DFT results

[PET-MAD-S 1.6 (machine-learned potential)] Mo2CSi (Pmm2) (remark: without LO-TO splitting): highest-frequency Γ mode without LO–TO splitting = 550 cm⁻¹